Calculated properties

compound; space group; case; method; work function [eV]
Ti14Nb5O4N17; P-1; (-232) surface; r²SCAN; 2.81
BaPt2Au3; P6/mmm; (30-31) surface; r²SCAN; 4.08